Calculated properties

Calculations on the (110) face of AlGaN₂ (P4/mmm, No. 123) (16.6 Å slab) with HSE06@PBE yield an IP of 5.1 eV.